When a (110)-oriented surface of MgZrPd$_2$ [Fm$\bar{3}$m] (film thickness 9.2 Å) is calculated with r²SCAN+D3(BJ)-ATM (remark: doubtful), the density of states within about 0.2 eV of the Fermi level is 0.653 states/eV per atom.

We ran hybrid DFT (HSE06) on the (10-10) surface of SrZn2 [P63/mmc] (10.0 Å film) and found that its density of states within about 0.2 eV of the Fermi level is 0.524 states/eV per atom.

When a (110)-oriented surface of Y$_2$HfP$_3$ [I4/mmm] (film thickness 13.6 Å) is calculated with rMS-RPBEl, the density of states within about 0.2 eV of the Fermi level is 0.261 states/eV per atom.

When a (110) film of RuPtP (about 8 Å thick, with Ni for the outermost Pt) is calculated with hybrid DFT (HSE06), the density of states within about 0.2 eV of the Fermi level is 0.408 states/eV per atom.

We ran r²SCAN+rVV10 on a (010)-oriented surface of NbW [Cmmm] (film thickness 6.8 Å) and found that its density of states within about 0.2 eV of the Fermi level is 0.930 states/eV per atom.

We ran DFT (r2SCAN) on a (111)-oriented surface of Cu$_3$Sn [Pm$\bar{3}$m] (film thickness 8.8 Å) and found that its density of states within about 0.2 eV of the Fermi level is 0.411 states/eV per atom.

We ran MVS on the (100) surface of W3MoC4 [Imm2] (4.3 Å film) and found that its density of states within about 0.2 eV of the Fermi level is 0.599 states/eV per atom.

We ran vdW-DF3-opt2 on a (110)-oriented surface of V$_4$MoPt$_5$ [P4/mmm] (film thickness 7.6 Å) and found that its density of states within about 0.2 eV of the Fermi level is 1.200 states/eV per atom.